Within PBEsol on r2SCAN+rVV10 geometries, a slab model of the orthorhombic Pca21 ZrO2 (100) surface (free-standing, 6 cation layers) (top and bottom surfaces each with 1 adsorbed H2O per 26 Å² cell, polar direction c) (remark: not checked against measurements) is found to have an energy relative to the bulk monoclinic (P21/c) phase and free H2O at 0 K of 139.2 meV per cation and an energy of the crystal that it was cut from relative to the bulk monoclinic (P21/c) phase of 52.3 meV per cation. a slab model of the orthorhombic Pca21 Hf0.5Zr0.5O2 (100) surface (free-standing, 6 cation layers) (P ∥ c, alternating Hf/Zr planes, 3 H2O(ads)/26 Å² on each face) was studied in HSE06 on r2SCAN+rVV10 geometries (remark: not checked against measurements), where its energy relative to the bulk monoclinic (P21/c) phase and free H2O at 0 K equals -17.3 meV per cation and its energy of the crystal that it was cut from relative to the bulk monoclinic (P21/c) phase equals 66.5 meV per cation. Within r2SCAN+rVV10, a vacuum-separated HfO2 (010) slab containing 6 cation layers and constructed from the monoclinic structure (space group P21/c) (with 1 adsorbed H2O per face in a 26 Å² surface unit cell) (remark: not checked against measurements) is found to have an energy relative to the bulk monoclinic (P21/c) phase and free H2O at 0 K of 228.4 meV per cation.